Computed values

* CaLuSi2 (space group No. 38): DFT (LDA) (remark: doubtful: it includes the strain energy of another functional's geometry) formation energy -0.68 eV atom⁻¹
* Y2MgAl (space group No. 123): DFT-PBEsol formation energy -0.29 eV atom⁻¹
* GeS (space group No. 51): r2SCAN+rVV10 formation energy -0.30 eV atom⁻¹; vs lab value: GeS (orthorhombic, Pnma): formation enthalpy -69 kJ/mol
* Y3Zn4Al2 (space group No. 12): MS0 (remark: doubtful: it includes the strain energy of another functional's geometry) formation energy -0.49 eV atom⁻¹
* Hg5S3Se2 (space group No. 8): DFT-r2SCAN formation energy -0.21 eV atom⁻¹
* CrNiF6 (space group No. 148): DFT-PBEsol formation energy -2.17 eV atom⁻¹
* CaSbNO2 (space group No. 140): DFT-HSE06 (remark: doubtful: it includes the strain energy of another functional's geometry) formation energy -1.37 eV atom⁻¹
* Nb3AlN (space group No. 63): r2SCAN+SOC formation energy -0.76 eV atom⁻¹